Computed values

Na4 Nb3 Se6 Ta1 Te2 in Cm
functional: SevenNet-l3i5 (machine-learned potential)
enthalpy of mixing ΔH_mix from the P3m1 end members Na₂Nb₂Se₃Te and Na₂Ta₂Se₃Te: -1.289 meV atom⁻¹